Simulation summary

* KCaHF₂ in P4/mmm: r2SCAN shifted to the HSE06 gap direct-transition absorption onset at α = 1 × 10⁴ cm⁻¹ 6.16 eV, calculated energy difference ΔE (absorption onset minus band gap) 0.50 eV, direct-transition absorption onset at α = 10 × 10⁴ cm⁻¹ 6.44 eV, direct absorption coefficient at 589 nm 0.00 per μm, ideal solar cell efficiency for a 0.5 μm thick absorber with direct absorption only 0.0 %
* GdAlH₆ in R-3m: r2SCAN shifted to the HSE06 gap direct-transition absorption onset at α = 1 × 10⁴ cm⁻¹ 3.50 eV, calculated energy difference ΔE (absorption onset minus band gap) 0.33 eV, direct-transition absorption onset at α = 10 × 10⁴ cm⁻¹ 3.63 eV, direct absorption coefficient at 589 nm 0.00 per μm, ideal solar cell efficiency for a 0.5 μm thick absorber with direct absorption only 1.3 %
* C₁₁H₁₂CoN₂O₄ in P-1: r2SCAN+rVV10 shifted to the HSE06 gap direct-transition absorption onset at α = 1 × 10⁴ cm⁻¹ 4.54 eV, calculated energy difference ΔE (absorption onset minus band gap) 0.07 eV, direct-transition absorption onset at α = 10 × 10⁴ cm⁻¹ 6.07 eV, direct absorption coefficient at 589 nm 0.00 per μm, ideal solar cell efficiency for a 0.5 μm thick absorber with direct absorption only 0.0 %
* Rb2EuP4O12 in I-4: r2SCAN shifted to the HSE06 gap direct-transition absorption onset at α = 1 × 10⁴ cm⁻¹ 4.39 eV, calculated energy difference ΔE (absorption onset minus band gap) 1.49 eV, direct-transition absorption onset at α = 10 × 10⁴ cm⁻¹ 4.47 eV, direct absorption coefficient at 589 nm 0.00 per μm, ideal solar cell efficiency for a 0.5 μm thick absorber with direct absorption only 0.3 %